First-principles data

Crystal & Symmetry & System & Method & Remark & Result \\
\hline
Al4Sb3As & P-43m & Pb-on-Al substitution (PbAl), an ordered alloy & DD-RSH-CAM & this method missed its lab check on levels & free-to-bound emission linewidth at 300 K (hole capture in charge state 0) 0.22 eV \\
non-crystalline HfO2 carrying 6.7 OH per nm² of surface & - & surface O atom (bonded to 2 H and Hf; donating an H bond to Cl, donating an H bond to O; 0.1 Å below the adsorbate-free surface's top heavy atom) beside intact adsorbed SiCl2, coverage 0.84 per nm² & PBEsol ΔSCF on r2SCAN+rVV10 geometries & its lab check passed, but had no case like this; one small patch, and a learned potential made the glass; a bond of the surface opens & O 1s core-level binding energy (CLBE, from the surface's pre-adsorption vacuum level, aligned to one measured peak) 537.71 eV; O 1s core-level shift with respect to the substrate line 3.19 eV \\
aqueous cleavage of the Si-N bond of SiCl(OH)2-NHSiH3 (a cluster model of nitride with leftover Cl) by H2PO4⁻ & - & 3 further explicit waters, etchant at 1 mol/L, associative path & B3LYP-D4/C-PCM & this method missed its lab check; ωB97M-V's Si-N barriers are far below those from measured etch rates & rise in G at 25 °C evaluated between the same two points as the ωB97M-V barrier 14.7 kJ/mol \\
indium phosphide & - & P on the In site (PIn), charge +1, spin 1/2, about C3v symmetry, nucleus: P with 4 P at 2.28 to 2.61 Å, part of the defect, 2.61 Å from the atom with the most spin & HSE06 & its structure isn't quite that of the measured centre; the isotropic part lacks core polarization & isotropic ³¹P hyperfine coupling constant 2339 MHz; b(³¹P) (A∥ = a + 2b) 25.2 MHz \\
Al7BN8 & Cm & interstitial Ni, an ordered alloy & r2SCAN with HSE06 band edges & a lower state may be missing; less sure for a partly filled d or f shell; the carriers may be the host's own; a charge may not be stable; the host's gap may be too narrow & transition level ε(1−/0) measured from the VBM 4.86 eV; transition level ε(1−/0) measured down from the CBM 0.22 eV \\
the reactant complex of the gas-phase abstraction Ga(CH3)3 + F → Ga(CH2)(CH3)2 + HF & - & doublet & r2SCAN-D4//ωB97X-D3(BJ) & not checked against measurements & enthalpy at 298 K with respect to the infinitely separated reactants -297.2 kJ/mol \\
free-standing (010) slab of nonpolar orthorhombic (Pbcn) ZrO2 with 6 cation layers & - & indexed on a 5.0 × 5.6 × 5.2 Å cell, with 2 H2O taken up on each face per 26 Å² cell & HSE06 on r2SCAN+rVV10 geometries & not checked against measurements & energy of the parent bulk crystal relative to the bulk monoclinic (P21/c) phase 112.1 meV per cation \\
amorphous In-Ga-Zn-O (In:Ga:Zn = 1:4:1) & - & Zn atom (bonded to 4 O; 2.63 Å from the defect) at interstitial H (charge +1; as a hydroxyl; nearest metals Zn at 2.5 Å, Ga at 2.5 Å, Ga at 2.6 Å, Zn at 2.6 Å and Ga at 2.7 Å) & HSE06 on r2SCAN geometries & such values missed their lab check; a learned potential made the glass & C_Q (e²qQ/h) of ⁶⁷Zn -24.0 MHz \\
initially bare rutile GeO2(110), after replacing 5.6 O per nm² by S & - & reaction O(surface) + 1/2 S2(g) → S(surface) + 1/2 O2(g), 1.07 nm² cell & HSE06//r2SCAN+rVV10 & not checked against measurements; a rebuilt layer, which a real surface needn't reach; sensitive to the slab's thickness & ΔE_r averaged over coverage from 0 to this value 1.68 eV \\
InAlP2 & P-4m2 & Mn-on-In substitution (MnIn) & r2SCAN with HSE06 band edges & this method missed its lab check on levels & E_ZPL (electron capture, initial charge 0) 1.59 eV; reorganization energy for electron capture by the q = 0 defect 0.24 eV; mean phonon energy of the q → q − 1 electron-capture transition with q = 0 38 meV; HR factor S, lower limit (e⁻ capture, charge state 0) 6.3; classical nonradiative multiphonon (NMP) barrier for electron capture in charge state 0 1.87 eV; FWHM at 300 K of the luminescence from electron capture by a centre of charge 0 0.29 eV \\
a 6-layer stack of WSe2 in AbA CaC AbA BcB CaC AbA stacking & - & sites lettered from the bottom, anions in capitals & r2SCAN+rVV10 & not checked against measurements & E_v(Γ) vs. top-surface vacuum level -5.142 eV; layer-resolved VBM weight (layer 1, numbered bottom to top) 0.00 %; layer-resolved VBM weight (layer 2, numbered bottom to top) 2 %; layer-resolved VBM weight (layer 3, numbered bottom to top) 9 %; layer-resolved VBM weight (layer 4, numbered bottom to top) 30 %; layer-resolved VBM weight (layer 5, numbered bottom to top) 44 % \\
silicon carbide & P6_3mc & magnesium on the silicon sublattice at a threading edge dislocation with b = 1/3⟨11-20⟩, 4H polytype, Burgers vector 1/3⟨11-20⟩, line along [0001], glide plane (1-100), lowest core structure found, one defect per 10.1 Å of line & dielectric-dependent r2SCAN hybrid on r2SCAN geometries & the same calculation in r2SCAN missed its lab check in Si; may not be converged with the cell's size; a better reconstructed core would probably bind less & defect–dislocation binding energy at midgap E_F, q = 0 at the core and q = -2 in the bulk, positive for attraction 3.23 eV \\
niobium nitride & P-6m2 & Fe-on-Nb substitution (FeNb), rich limits set by the pure elements or spontaneous vacancies, ignoring other compounds & RPBE on r2SCAN geometries & not checked against measurements & solution energy of Fe under Nb-rich conditions, relative to bulk Fe 2.56 eV; solution energy of Fe under N-rich conditions, relative to bulk Fe 0.65 eV \\
wurtzite-type GaN with calcium substituted on 33.3% and niobium on 16.7% of the cation sites & - & stress-free, one quasi-random Ga24Ca16Nb8N48 cell & GGA-PBEsol & the same calculation in HSE06 missed its lab check & computed E_gap (counting any defect levels) 1.04 eV \\
acid dissociation [Fe(C6H6O7)(H2O)3] ⇌ [Fe(C6H5O7)(H2O)3]⁻ + H⁺ in water & - & ligand, in any protonation state: citrate & ωB97M-V/SMD//B3LYP-D4 with 12 explicit outer waters & this method missed its lab check; the method's mean absolute error on like measurements is 1.6 log units & pK_a at 25 °C 2.2; standard Gibbs free energy change for the reaction at 25 °C 12.7 kJ/mol \\
CHCCCH* → CHCCC* + H* on Al/Ru-terminated RuAl(110) & - & - & RPBE//rev-vdW-DF2 & not checked against measurements & energy of reaction with all species adsorbed separately 0.26 eV \\
hydroxylated α-cristobalite SiO2(101) (single silanols, 4.9 OH/nm²) & - & reaction O-SiH2(NEt2)* + H2O → O-SiH(NEt2)(OH)* + H2 (co-reactant's ligand exchange; following O-H* + SiH2(NEt2)2 → O-SiH2(NEt2)* + HNEt2; the grafted Si is bonded to one O of the surface), 1.63 nm² cell & HSE06-D3(BJ)//r2SCAN+rVV10 with a ωB97M-V cluster correction & not checked against measurements & energy change on reactant adsorption (adsorbed minus separated) -0.72 eV; energy of reaction ΔE_r (reactants and products both separated) -1.06 eV; pre-desorption reaction energy E_rxn (vs. separated reactants) -0.65 eV \\
(100) face of silicon in the 2×1 reconstruction, with each dimer passivated by one NH2 and one H and NH2 confined to one side of the row & - & etch step (*Si)2(*SiH)Si(NH2) + HF(g) + HF(g) → (*Si)2SiF(NH2) + *SiH2 + HF(g) (HF breaking the Si-Si dimer bond, with a second HF as the proton's relay), 1.18 nm² cell & r2SCAN+rVV10 & not checked against measurements & energy change on co-adsorbing the two unreacted molecules (negative means bound) -1.70 eV; energy of reaction for infinitely separated reactants and products -1.49 eV; reaction energy from separated reactants to separated products at the most favorable site found -1.57 eV; energy change on forming the adsorbed products from the separated reactants -1.99 eV; energy required to desorb the volatile reaction product 0.50 eV \\
reaction [Ga(OH)3–NH2]⁻(aq) + H3PO4(aq) (Ga–N cleavage, cluster model of GaN in alkali) & - & 3 further explicit waters, etchant at 1 mol/L, a path on which the metal first binds the new group & ωB97M-V/SMD//B3LYP-D4 & this method missed its lab check; the metal has fewer neighbors than in many solids, so may react far more easily than its film; the metal may hold too few waters; ωB97M-V's barriers on metals are below measured ones & log10(k_Eyring/s⁻¹) per bond at 25 °C with 1 mol/L etchant 7.4 \\
Ba,W-codoped polar orthorhombic HfO2 (Pca2₁) with 3.12% Ba and 3.12% W on the cation sites & - & stress-free, one quasi-random Hf30BaWO64 cell, uniform polarization reversal with oxygen crossing the cation planes, through Pbcm & HSE06 on r2SCAN+rVV10 geometries & not checked against measurements & ferroelectric switching energy barrier 177.5 meV per formula unit \\
HfO2 in the tetragonal P42/nmc structure with Sc replacing 12.5% of the cations, charge-balanced by vacancies on 3.12% of the O sites & - & clamped to the polar phase's (111) plane at +2% biaxial strain, in its own lowest orientation, one quasi-random Hf28Sc4O62 cell & r2SCAN+rVV10 & this method missed its lab check; the tetragonal cell is distorted, and is tetragonal only on average & relative energy with respect to the ferroelectric Pca2_1 film -6.8 meV per formula unit \\
amorphous In-Ga-Zn-O (In:Ga:Zn = 3:2:1) & - & O atom (bonded to 1 In, 2 Ga and 1 Zn; 2.34 Å from the defect) at an O vacancy holding one H (charge -1; as H on metal; the missing O was bonded to 1 In, 2 Ga and 1 Zn; nearest metals Ga at 1.8 Å, Ga at 2.2 Å, In at 2.5 Å, Ga at 3.0 Å and Zn at 3.2 Å) & HSE06 on r2SCAN geometries & such values missed their lab check; a learned potential made the glass; it may ionize in a larger cell; metals trap two of the electrons, and in HSE06 such forms are almost never as stable as charge +1; includes a lasting rearrangement of the glass; the sign means little, as η is near 1 & ¹⁷O quadrupole coupling constant (C_Q) -3.28 MHz \\
wurtzite-type AlN with zinc substituted on 16.7% and zirconium on 16.7% of the cation sites & - & (0001) film at -2% biaxial strain, one quasi-random Al32Zn8Zr8N48 cell, uniform polarization reversal through the layered hexagonal structure & r²SCAN & not checked against measurements & ferroelectric switching energy barrier 445.3 meV per formula unit; energy offset of the reversed-polarization state from the starting state, without dopant migration -7.7 meV per formula unit; half the switched polarization along c 130.0 μC cm⁻² \\
MFM capacitor of wurtzite-structure Al0.67Sc0.33N (0001) on Pt(111) and under Au(111), with the electrodes shorted & - & 8 cation planes thick, ordered alloy with zigzag chains of the rarer cation, fcc Pt and fcc Au strained to fit the film, abrupt single-domain model & TASK on r2SCAN+rVV10 geometries & not checked against measurements; such voltages were far off in lab checks, mostly with the wrong sign & V_bi at D = 0 (top electron barrier minus bottom) -0.08 V \\
a-In-Ga-O (cation ratio In:Ga = 2:1) & - & O atom (bonded to 4 In at 2.06 to 2.43 Å), defect-free, quenched sample 4 & r2SCAN with semicore states & such values missed their lab check; a learned potential made the glass & ¹⁷O quadrupole coupling constant (C_Q) -4.22 MHz \\
Nb-doped KTaO3 perovskite (1 Nb replacing Ta per 8 f.u.) & - & stress-free, space group R3m, pseudocubic axes a ≤ b ≤ c & PBEsol on r2SCAN+rVV10 geometries & this method missed its lab check & electronic contribution to the permittivity along a 5.54; clamped-ion permittivity along the b axis 5.54; cc component of the high-frequency dielectric tensor ε_∞ 5.54 \\
amorphous Ni60Al15N25 & - & melt-quenched, begun with parallel moments, atoms at rest, two spin channels in parallel & r2SCAN + Kubo-Greenwood on PBEsol geometries & the same calculation in PBEsol missed its lab check on glasses; spin mixing could raise it; some light atoms bonded to each other; this functional tends to overestimate metals' moments; a learned potential made the glass & electrical resistivity in the T → 0 limit 227 uOhm cm \\
rhombohedral LaAlO3 & R-3c & Si on O's site & r²SCAN & - & shortest Si–O bond length, q = +2 1.75 angstrom; Si off-site displacement, q = +2 0.62 angstrom; shortest Si–O bond length, q = 0 1.87 angstrom; Si off-site displacement, q = 0 0.24 angstrom; shortest Si–Al bond length, q = -1 2.20 angstrom; Si off-site displacement, q = -1 0.06 angstrom \\
palladium monosilicide & Pnma & MnP-type structure, axes b < a < c, in tension along [001], other stresses relaxed & r²SCAN & - & transverse strain ε_⊥ orthogonal to [100] and the load under an applied tensile strain of 1% -0.8 %; transverse strain ε_⊥ orthogonal to [100] and the load under an applied tensile strain of 2.5% -2.0 %; transverse strain ε_⊥ orthogonal to [100] and the load under an applied tensile strain of 5% -4.5 %; transverse strain ε_⊥ orthogonal to [100] and the load under an applied tensile strain of 7.5% -6.1 %; transverse strain ε_⊥ orthogonal to [100] and the load under an applied tensile strain of 10% -7.6 %; transverse strain ε_⊥ orthogonal to [100] and the load under an applied tensile strain of 12.5% -9.1 % \\
amorphous InGaZnO4 & - & O atom (bonded to 3 In and 1 Zn; to 2 In and 2 Zn without the defect; 2.92 Å from the defect) at an O vacancy with one H 4.2 Å away (charge -1; as H on metal; the missing O was bonded to 2 In, 1 Ga and 1 Zn; the metals nearest to the vacant site are In at 1.6 Å, In at 2.0 Å, Zn at 2.2 Å, Ga at 3.3 Å and Ga at 3.4 Å) & LAK on r2SCAN geometries & such values missed their lab check; a learned potential made the glass; metals trap two of the electrons, and in HSE06 such forms are almost never as stable as charge +1 & ¹⁷O quadrupole coupling constant (C_Q) -2.24 MHz \\
interstitial H in amorphous In-Ga-Zn oxide (In:Ga:Zn = 4:1:1) & - & 174-atom sample no. 4 & r2SCAN + transition-state theory & a learned potential made the glass; the activation energy is too high, to judge by measurements & log10 of the Arrhenius prefactor of the diffusivity in cm²/s for charge +1 between 100 and 400 °C -0.6 \\
reaction Rh(EtCp)(cod)* → Rh(cyclo[C(CHCH3)CHCHCHCH])(cod)* + H* on Rh(211) precovered with 7.9 NH per nm² & - & 1.78 nm² cell, cod: 1,5-cyclooctadiene & harmonic transition-state theory on rev-vdW-DF2 & this method missed its lab check on clean surfaces' barriers; may be too fast, as any rise to the separated fragments isn't counted & log₁₀ of the forward rate constant k_f (s⁻¹) at 200 °C 5.9; log₁₀ of the forward rate constant k_f (s⁻¹) at 300 °C 7.0; log₁₀ of the forward rate constant k_f (s⁻¹) at 400 °C 7.8 \\